Calculations on β-YAl3 (space group R-3m, no. 166) with r²SCAN yield a states at the Fermi level per eV per atom of its element (Y 4d) of 0.43 and a states at the Fermi level per eV per atom of its element (Al 3p) of 0.21. Calculations on Ba6AuGa2N (space group P21/c, no. 14) with r²SCAN yield a states at the Fermi level per eV per atom of its element (Ba 5d) of 0.32, a states at the Fermi level per eV per atom of its element (Au 5d) of 0.016, a states at the Fermi level per eV per atom of its element (Ga 4s) of 0.012, a states at the Fermi level per eV per atom of its element (Ga 4p) of 0.75 and a states at the Fermi level per eV per atom of its element (N 2p) of 0.065. With r²SCAN, we obtain for Ti3Co2Ni (space group P4/mmm) a states at the Fermi level per eV per atom of its element (Ti 3d) of 1.16, a states at the Fermi level per eV per atom of its element (Co 3d) of 0.27 and a states at the Fermi level per eV per atom of its element (Ni 3d) of 0.83. Calculations on V2NiIr9 (space group P4/mmm) with r²SCAN yield a states at the Fermi level per eV per atom of its element (V 3d) of 0.80, a states at the Fermi level per eV per atom of its element (Ni 3d) of 1.30 and a states at the Fermi level per eV per atom of its element (Ir 5d) of 0.72. With r²SCAN, we obtain for LuFeB4 (space group Pbam, no. 55) a states at the Fermi level per eV per atom of its element (Lu 5d) of 0.15, a states at the Fermi level per eV per atom of its element (Lu 4f) of 0.007, a states at the Fermi level per eV per atom of its element (Fe 3d) of 0.60 and a states at the Fermi level per eV per atom of its element (B 2p) of 0.085. Calculations on Ti3AuO (space group Pm-3m, no. 221) with r²SCAN yield a states at the Fermi level per eV per atom of its element (Ti 3d) of 0.96, a states at the Fermi level per eV per atom of its element (Au 5d) of 0.098 and a states at the Fermi level per eV per atom of its element (O 2p) of 0.074. Calculations on ZrCu2 (space group P6/mmm, no. 191) with r²SCAN yield a states at the Fermi level per eV per atom of its element (Zr 4d) of 0.88 and a states at the Fermi level per eV per atom of its element (Cu 3d) of 0.075. Calculations on La2Au3Ga6 (space group P-62m) with r²SCAN yield a states at the Fermi level per eV per atom of its element (La 5d) of 0.88, a states at the Fermi level per eV per atom of its element (La 4f) of 0.10, a states at the Fermi level per eV per atom of its element (Au 5d) of 0.082, a states at the Fermi level per eV per atom of its element (Ga 4s) of 0.035 and a states at the Fermi level per eV per atom of its element (Ga 4p) of 0.44.